First-principles data

## TbAuSn in P63mc
r²SCAN results
principal EFG component Vzz at the Sn site: 9.55 ×10²¹ V/m²
EFG asymmetry parameter η at the Sn site: 0.00

## Mn2Co3Zn3 in Pmmm
r²SCAN results
principal EFG component Vzz at the Mn site: 2.24 ×10²¹ V/m²
EFG asymmetry parameter η at the Mn site: 0.77
modulus of the manganese nuclear quadrupole coupling e²Qq/h: 17.9 MHz
highest-frequency Mn NQR line: 4.91 MHz

## Sc3Rh2PdGa3 in P-62m
r²SCAN results
principal EFG component Vzz at the Pd site: 5.11 ×10²¹ V/m²
EFG asymmetry parameter η at the Pd site: 0.00
modulus of the palladium nuclear quadrupole coupling e²Qq/h: 81.5 MHz
highest-frequency Pd NQR line: 24.5 MHz
principal EFG component Vzz at the Ga site: 4.04 ×10²¹ V/m²
EFG asymmetry parameter η at the Ga site: 0.34

## RbPuSn2F8 in P2/m
r2SCAN+rVV10 results
principal EFG component Vzz at the Rb site: -4.05 ×10²¹ V/m²
EFG asymmetry parameter η at the Rb site: 0.07
modulus of the rubidium nuclear quadrupole coupling e²Qq/h: 13.1 MHz
highest-frequency Rb NQR line: 6.53 MHz
principal EFG component Vzz at the Sn site: -20.7 ×10²¹ V/m²
EFG asymmetry parameter η at the Sn site: 0.01

## CrRhAl5 in P4/mmm
r²SCAN results
principal EFG component Vzz at the Rh site: 2.66 ×10²¹ V/m²
EFG asymmetry parameter η at the Rh site: 0.00

## Ag2Mn2GeS6 in C2/m
r²SCAN results
principal EFG component Vzz at the Ag site: -14.5 ×10²¹ V/m²
EFG asymmetry parameter η at the Ag site: 0.26
principal EFG component Vzz at the Mn site: 1.97 ×10²¹ V/m²
EFG asymmetry parameter η at the Mn site: 0.23
modulus of the manganese nuclear quadrupole coupling e²Qq/h: 15.7 MHz
highest-frequency Mn NQR line: 4.67 MHz

## LaYSbO2 in I4mm
r²SCAN results
principal EFG component Vzz at the La site: 0.76 ×10²¹ V/m²
EFG asymmetry parameter η at the La site: 0.00
modulus of the lanthanum nuclear quadrupole coupling e²Qq/h: 3.77 MHz
highest-frequency La NQR line: 0.808 MHz
principal EFG component Vzz at the Y site: 7.10 ×10²¹ V/m²
EFG asymmetry parameter η at the Y site: 0.00

## CsRb2PbBr5 in Immm
r2SCAN+rVV10 results
principal EFG component Vzz at the Cs site: 2.69 ×10²¹ V/m²
EFG asymmetry parameter η at the Cs site: 0.94
modulus of the cesium nuclear quadrupole coupling e²Qq/h: 0.223 MHz
highest-frequency Cs NQR line: 0.043 MHz
principal EFG component Vzz at the Rb site: -2.76 ×10²¹ V/m²
EFG asymmetry parameter η at the Rb site: 0.15